W migration by the interstitial mechanism in SiGe (ordered zinc-blende, charge 0) was studied in RPA+ on HSE06's orbitals (remark: At the highest saddle the closed shell isn't the lowest electronic state; If the spin changes on the way, to 2 unpaired electrons, the barrier in r2SCAN could be as low as 2.16 eV; If the spin changes on the way, to 2 unpaired electrons, the barrier in HSE06 could be as low as 2.18 eV; If the spin changes on the way, to 4 unpaired electrons, the barrier in r2SCAN in the smaller cell could be as low as 2.20 eV; HSE06's own value at that k-point differs by 0.33 eV from that with the cell's usual sampling, so the defect's levels disperse or its state differs), where its 3D migration barrier equals 2.57 eV.

Cl migration by the interstitial mechanism in GaP (zinc-blende, charge +1) was studied in RPA+ on r2SCAN's orbitals (remark: not checked against measurements), where its 3D migration barrier equals 1.26 eV.

Within RPA+ on r2SCAN's orbitals, interstitial nitrogen (N_{i}) diffusion in bulk 2H-WS2 (neutral charge state, unpaired electrons: 1) (remark: The program warned of lost_moment; this method missed its lab check) is found to have an E_mig (within the (0 0 1) plane) of 2.88 eV.

Diffusion of oxygen-site chlorine via oxygen vacancies in rutile SnO2 (3+ charge state) was studied in r2SCAN meta-GGA (remark: this method missed its lab check), where its 3D migration barrier equals 1.84 eV.

Within RPA+ on r2SCAN's orbitals, interstitial iron (Fe_{i}) diffusion in monoclinic HfO2 (3+ charge state, unpaired electrons: 3) (remark: If the spin changes on the way, to 5 unpaired electrons, the barrier in r2SCAN could be as low as 3.09 eV; If the spin changes on the way, to 5 unpaired electrons, the barrier in HSE06 could be as low as 2.86 eV; this method missed its lab check) is found to have a 3D migration barrier of 3.43 eV.

Within HSE06 on a learned potential's paths, Mg migration by the vacancy mechanism in Mg2GeO4 in Fd-3m (charge: 2, path: the easiest) is found to have a migration barrier Em of 0.75 eV.

Interstitial gold (Au_{i}) diffusion in zinc-blende ZnS (1+ charge state) was studied in RPA+ on HSE06's orbitals (remark: this method missed its lab check), where its 3D migration barrier equals 0.64 eV.

Within CCSD(T) embedded in RPA+, interstitial carbon (C_{i}) diffusion in orthorhombic Si2N2O (2- charge state) (remark: this method missed its lab check) is found to have an activation energy for migration along [0 0 1] of 2.22 eV.

Interstitial oxygen (O_{i}) diffusion in diamond-cubic Ge (neutral charge state) was studied in RPA+ on HSE06's orbitals (remark: At the highest saddle the closed shell isn't the lowest electronic state; HSE06's gap at that k-point is only 0.46 eV in one structure, and the RPA is unsure at small gaps; The program warned of gap_may_close), where its 3D migration barrier equals 2.17 eV.

Within r2SCAN on a learned potential's paths, S migration by the vacancy mechanism in Sc3GeS2 in P-3m1 (path: the easiest) is found to have a migration barrier Em of 2.70 eV.

Interstitial platinum (Pt_{i}) diffusion in hexagonal La2O3 in P-3m1 (neutral charge state) was studied in HSE06 hybrid DFT, where its E_mig within the (0 0 1) plane equals 1.13 eV.

Interstitial chromium (Cr_{i}) diffusion in tetragonal SnO in P4/nmm (neutral charge state, unpaired electrons: 2) was studied in r2SCAN meta-GGA (remark: At the lowest form or the saddle a carrier is only weakly bound, and spreads over much of the supercell; If the spin changes on the way, to 4 unpaired electrons, the barrier in r2SCAN in the smaller cell could be as low as 1.52 eV), where its E_mig within the (0 0 1) plane equals 2.12 eV and its upper bound on the 3D migration barrier equals 2.44 eV.

Within RPA+ on r2SCAN's orbitals, interstitial fluorine (F_{i}) diffusion in bixbyite Y2O3 (1- charge state) (remark: this method missed its lab check) is found to have a 3D migration barrier of 1.97 eV.

Zr migration by the interstitial mechanism in GaAs (zinc-blende, charge +1, unpaired electrons: 3) was studied in RPA+ on HSE06's orbitals (remark: If the spin changes on the way, to 1 unpaired electrons, the barrier in r2SCAN could be as low as 1.26 eV), where its 3D migration barrier equals 2.17 eV.

Ag migration by the interstitial mechanism in LaAlO3 (rhombohedral, charge +2, unpaired electrons: 1) was studied in RPA+ on HSE06's orbitals (remark: The program warned of lost_moment; this method missed its lab check), where its 3D migration barrier equals 1.88 eV.

Interstitial molybdenum (Mo_{i}) diffusion in 3C-SiC (1+ charge state, unpaired electrons: 1) was studied in RPA+ on r2SCAN's orbitals (remark: r2SCAN's own value at that k-point differs by 0.32 eV from that with the cell's usual sampling, so the defect's levels disperse or its state differs; this method missed its lab check), where its 3D migration barrier equals 1.97 eV.